At the TPSS level, AlAuHf2 (space group I4/mmm, #139) (remark: doubtful: it includes the strain energy of another functional's geometry) shows an energy of formation of -0.41 eV/atom.
At the OFR2 level, Gd2SbO2 (space group I4/mmm, #139) shows a density of states within about 0.4 eV of the Fermi level of 0.147 states/eV per atom, a spin polarisation near the Fermi level of -5.12 % and a largest spin moment on one atom of 6.641 μB.
According to PBEsol, CrLuO4 (space group I4_1/amd, #141) has an energy of formation of -2.65 eV/atom.
At the HSE06+D3(BJ) level, TaNbS4 (space group P-3m1) (2 + 2 superlattice) shows an energy of formation of -1.24 eV/atom.
According to r2SCAN, Ga2ZnIr2Co2Fe (space group P4/mmm, #123) (2/2 superlattice) has a calculated band gap of 0.00 eV.
According to PBEsol, Pt2Pd2Fe3Co3 (space group Pmn21) (2 + 2 superlattice) has a net moment of 1.47 μB/atom.
According to PBEsol, AlTiW2Ta4 (space group P4/mmm, #123) (1/1 superlattice) has a density of states within about 0.4 eV of the Fermi level of 0.887 states/eV per atom, a shear modulus (Hill average) of 72.06 GPa, a Young's modulus (Hill average) of 192.9 GPa, an elastic constant C11 of 295.3 GPa, an elastic constant C12 of 168.9 GPa and an elastic constant C13 of 148.9 GPa.
At the r2SCAN level, BiPt2CaSb (space group P2_1/m, #11) shows an energy of formation of -0.70 eV/atom.